Computed values

formula; symmetry; functional; result
ordered BaAl₁.₅Ga₀.₅O₄; #1; r²SCAN; mean distance from Ga to its 4 nearest neighbours 1.832 Å
ordered In₀.₇₅Ga₀.₂₅S; #6; GGA-PBEsol; mean distance from Ga to its 4 nearest neighbours 2.438 Å
AlGa₃GeSb₂Te; #8; HSE; "mean distance from Ga to its 4 nearest neighbours 2.634 Å; mean distance from Al to its 4 nearest neighbours 2.630 Å"
Al₅GaTe₆; #8; r2SCAN+D3(BJ); "mean distance from Ga to its 4 nearest neighbours 2.631 Å; mean distance from Al to its 4 nearest neighbours 2.636 Å"
ordered In₀.₅Ga₀.₅P₀.₅Sb₀.₅; #8; r²SCAN; mean distance from Ga to its 4 nearest neighbours 2.559 Å
In₃AlGa₃SbAs₆; #8; r²SCAN; "mean distance from Ga to its 4 nearest neighbours 2.503 Å; mean distance from Al to its 4 nearest neighbours 2.482 Å"
KGaS₂; #15; r²SCAN; mean distance from Ga to its 4 nearest neighbours 2.292 Å
ordered AgGaS₀.₅Se₁.₅; #5; HSE; mean distance from Ga to its 4 nearest neighbours 2.392 Å